Simulation summary

[r2SCAN meta-GGA] C [Fd-3m], Ge on C's site at the 90° Shockley partial, Burgers vector 1/6⟨112⟩, line along ⟨110⟩, glide plane (111), core structure: glide set, with the double-period reconstruction, one defect per 10.1 Å of line (remark: not checked against measurements): transition level above the bulk valence band (0/-1, at the core) = 3.56 eV
[HSE06 on r2SCAN geometries] ZnTe [F4̄3m], sodium interstitial at the Te-core 30-degree Shockley partial, Burgers vector 1/6⟨112⟩, line along ⟨110⟩, glide plane (111), lowest core structure found, one defect per 17.3 Å of line (remark: not checked against measurements; includes the potential of a charged line, which depends on the cell): transition level above the bulk valence band (+3/+2, at the core) = 0.63 eV, transition level above the bulk valence band (+2/+1, at the core) = 0.74 eV
[r2SCAN meta-GGA] Si [Fd3̄m], Ti on an interstitial site at the Shockley partial with a 90° angle between Burgers vector and dislocation line, Burgers vector 1/6⟨112⟩, line along ⟨110⟩, glide plane (111), core structure: glide set, with the single-period reconstruction, one defect per 15.4 Å of line (remark: not checked against measurements): transition level above the bulk valence band (+1/0, at the core) = 0.44 eV, transition level above the bulk valence band (+1/0, in the bulk) = 0.69 eV
[r2SCAN meta-GGA] GaP [F-43m], interstitial Ni at the Ga core of the Lomer edge dislocation, Burgers vector 1/2⟨110⟩, line along ⟨110⟩, glide plane (001), core structure: 5/7 ring, one defect per 15.4 Å of line (remark: not checked against measurements; the crystal between the cell's cores is strongly sheared): transition level above the bulk valence band (+1/0, in the bulk) = 0.22 eV